Within transition-state theory with Eckart tunneling on ωB97M-V//ωB97X-D3(BJ), Rh(hfac)(CO)2 + CH3OH → RhH(CH3O)(hfac)(CO)2 (gas phase, oxidative addition) (hfac: hexafluoroacetylacetonate) (remark: this method missed its lab check on rates; may be far slower at low pressure) is found to have a log10 of the per-collision reaction probability at 100 °C in the high-pressure limit of -29.1, a log10 of the per-collision reaction probability at 200 °C in the high-pressure limit of -24.1, a log10 of the per-collision reaction probability at 300 °C in the high-pressure limit of -20.8 and a log10 of the per-collision reaction probability at 400 °C in the high-pressure limit of -18.4.

Within PBEsol ΔSCF on r²SCAN+rVV10 geometries, a C atom (bonded to 2 H, N and C; one of 4 alike) of intact adsorbed Hf(NEtMe)4 on distorted, bare (100) slab of cubic TaN (adsorbate coverage of 0.65 per nm²) (remark: not checked against measurements; the thin slab distorts; the surface is metastable, as it has a lower form; the slab is probably too thin, so it may be 0.4 eV off; the hole is probably overscreened in this small cell) is found to have a core-level C 1s binding-energy shift (relative to C bonded to 2 H, N and C in gaseous Hf(NEtMe)4, after adding the adsorbate-free surface's work function) of -0.91 eV.

the gas-phase reaction MoF6 + Si(NH2)4 → Mo(NHSi(NH2)3)F5 + HF (second reactant: a molecular model of an amino group; surface modeled: silicon nitride) was studied in ωB97X-D3(BJ) (remark: the new group bends back onto the metal, which a surface may not allow), where its r_Mo–N (new bond in product 1) equals 1.94 angstrom, its Mayer bond index for the Mo-N bond formed in the first product equals 1.14 and its partial atomic charge (Hirshfeld) on Mo in product 1 equals 1.02 e.

Within hybrid DFT (HSE06), the Va_{O}–Sc_{Hf} pair in HfZrO4 (hafnium zirconium oxide) (space group Pc, No. 7) (ordered phase of the alloy, minimum-energy defect configuration at each q) (remark: not checked against measurements) is found to have a hydrostatic strain-induced shift in formation energy for charge state q = -1 at ΔV/V = -1.5%, with EF at the valence band maximum of -30 meV, a hydrostatic strain-induced shift in formation energy for charge state q = -1 at ΔV/V = +1.5%, with EF at the valence band maximum of 27 meV, a strain-induced shift in formation energy under -2% in-plane biaxial strain on (001), q = -1, EF = E_VBM of -60 meV, a strain-induced shift in formation energy under +2% in-plane biaxial strain on (001), q = -1, EF = E_VBM of 6 meV, a ΔEf (q = -1, EF = E_VBM) at -1% strain under uniaxial stress along [100] of -33 meV and a ΔEf (q = -1, EF = E_VBM) at +1% strain under uniaxial stress along [100] of 26 meV.

Within DFT (r2SCAN), Si_{Mo} in Mo2C (molybdenum carbide) (space group Pbcn, No. 60) is found to have a net Bader charge of silicon of 1.41 e, a magnetic moment on the Si atom of 0 μB, a relaxation volume of -3.3 Å³, a d_min(Si-C) of 2.00 angstrom and a d_min(Si-Mo) of 2.56 angstrom.

An O atom (bonded to 1 In and 2 Ga; 2.81 Å from the defect) at an O vacancy (charge 0; the missing O was bonded to 3 Ga; nearest metals Ga at 1.5 Å, Ga at 1.6 Å, Ga at 2.6 Å, Ga at 3.5 Å and Zn at 3.5 Å) in amorphous 1:4:1 indium-gallium-zinc oxide was studied in LAK on r²SCAN geometries (remark: such values missed their lab check; a learned potential made the glass), where its ¹⁷O quadrupole coupling constant (C_Q) equals 4.90 MHz.

gaseous FeO2 (name: iron dioxide) was studied in G0W0@ωB97X-D3(BJ)//ωB97X-D3(BJ) (remark: not checked against measurements; a ground state's spin is unsure), where its vertical ionization energy from occupied level 7 (counted from the HOMO, degenerate levels as one) equals 12.5 eV, its vertical ionization energy from occupied level 8 (counted from the HOMO, degenerate levels as one) equals 12.6 eV, its vertical ionization energy from occupied level 9 (counted from the HOMO, degenerate levels as one) equals 13.7 eV, its vertical ionization energy from occupied level 10 (counted from the HOMO, degenerate levels as one) equals 13.8 eV, its vertical ionization energy from occupied level 11 (counted from the HOMO, degenerate levels as one) equals 15.1 eV and its vertical ionization energy from occupied level 12 (counted from the HOMO, degenerate levels as one) equals 15.2 eV.

Within DFT (PBEsol), C-substituted m-phase ZrO2 (P21/c) with an anion-site C fraction of 3.12% and a compensating O-vacancy fraction of 3.12% (Zr32C2O60 periodic cell, no epitaxial constraint, relaxed lattice) (remark: not checked against measurements) is found to have a computed electronic band gap (counting any defect levels) of 2.33 eV.